Simulation summary

NaSr2SbO (P4/mmm); r2SCAN+rVV10; me* 0.21 m₀
BaNbF6 (R-3m); DFT (r2SCAN); me* 7.60 m₀
RaNiCm2O5 (Immm); r2SCAN+U; me* 1.00 m₀
SrLaMgRuO6 (Pc); DFT (r2SCAN); me* 22.00 m₀